First-principles data

| crystal | space group | method | remark | energy required to liberate one N2 molecule [eV per molecule] |
|---|---|---|---|---|
| LaMnN2 | No. 5 | r2SCAN | the crystal is unstable | 2.60 |
| BaLa2Mn3N6 | C2 | r2SCAN | the crystal is unstable | 0.85 |